Calculated properties

crystal; space group; method; enthalpy of formation [eV/atom]
ordered Si0.5Ge0.5; P3m1, No. 156; MACE-MPA-0 (machine-learned potential); 0.01
FNTa; Cmmm, No. 65; PBEsol; -1.47